La2H5 (space group #141), neutral carbon interstitial defect (C_{i}), supercell of 28 atoms by r2SCAN meta-GGA → mean density of states in a window of roughly ±0.4 eV centred on EF 0.023 states/eV per atom
ScIrGa (space group P-62m) by r2SCAN+SOC → E_f -0.91 eV per atom